DFT results

[r2SCAN+rVV10] hydroxylated monoclinic HfO2(-111), with 2.3 terminal OH and 2.3 bridging OH per nm², reaction O-GaEt2* + H2O → O-GaEt(OH)* + C2H6 (co-reactant's ligand exchange; following O-H* + GaEt3 → O-GaEt2* + C2H6; the grafted Ga is bonded to one O and one OH of the surface), 1.31 nm² cell (remark: the saddle covers only a later part of the step): R(Ga-O) in the transition-state geometry, new bond = 1.92 Å, R(H-O) in the transition-state geometry, new bond = 0.96 Å, R(H-C) in the transition-state geometry, new bond = 1.34 Å, R(O-H) in the transition-state geometry, shorter of the two bonds broken = 1.29 Å, transition-state interatomic distance of the O–H bond broken in the reaction, larger of two values = 4.85 Å, transition-state interatomic distance of the Ga–C bond broken in the reaction = 2.24 Å